Calculated properties

At the RPBE//rev-vdW-DF2 level, the dissociation step *CHCHCHCC → *CHCHCH + *C2 on the (111) facet of NiSi terminated by both Ni and Si (remark: not checked against measurements) shows a ΔE of reaction with adsorbates at infinite separation of -0.01 eV.
At the r2SCAN-D4/SMD//B3LYP-D4 level, F⁻-mediated aqueous Si–N bond hydrolysis in the SiF3-N(SiH3)2 cluster model of SiN_x (3 further explicit waters, etchant at 1 mol/L, associative path) (remark: this method missed its lab check; in ωB97M-V/SMD it lies below a neighboring minimum, so is no barrier from that side) shows a ΔG(TS3, 2 H transfers) vs. separated reactants at 25 °C of 2.1 kJ mol⁻¹, a ΔG(TS5) vs. separated reactants (H transfer, 25 °C) of -1.2 kJ mol⁻¹ and a G_rel of the 6th TS (Si–N bond scission, T = 25 °C, zero at separated reactants) of -3.6 kJ mol⁻¹.